PBEsol run on Nb2MoIr3Co6 (Pmmm, #47), (001) in-plane biaxial strain of +2.4% finished: calculated band gap = 0.00 eV
HSE06+BSE run on PbH3Br (Cmc21, #36) finished: 589 nm refractive index with excitonic contributions included = 2.194